Task: estimate the DFT-r2SCAN result for the point defect Ca(Ba) in Ba₂LaPd₄Sn₃ (C222, No. 21) (on 1 of 6 sublattice sites).
Answer: density of states within about 0.4 eV of the Fermi energy 0.557 states/eV per atom

Task: estimate the optB88-vdW result for the point defect La(Ca) (site 2 of 3) in ordered Sr₀.₃₇₅Ca₀.₆₂₅ (Cmmm, No. 65) (on 1 of 20 sublattice sites).
Answer: density of states within about 0.4 eV of the Fermi energy 1.369 states/eV per atom